Computed values

CrSnS3 (R3c) | r²SCAN | net magnetic moment μ 0.5 Bohr magnetons per atom
FeIn2Si (P42/mnm) | r²SCAN | cell volume per atom 19 Å³/atom
Ni4RhIn (P3m1), (10-10) surface | r²SCAN | specific surface energy 1.7 J/m2
iron(III) selenide (Imm2) | r²SCAN | net magnetic moment μ 0.0 Bohr magnetons per atom
ZnFeIn2Ga2O7N (P3m1) | r²SCAN+U | K0 185 GPa
Fe3Al4Si (C2/c) | r²SCAN | calculated density 4.86 g/cm3 | E_compound − E_competing phases 235 meV atom⁻¹ | atomisation energy per atom 4.16 eV atom⁻¹ | density of states at the Fermi energy 0.36 per eV per atom
SrCu2RhN3 (P-1) | r²SCAN | cell volume per atom 14 Å³/atom
hexagonal MnNiGe | r²SCAN | formation energy from the elements -0.3 eV atom⁻¹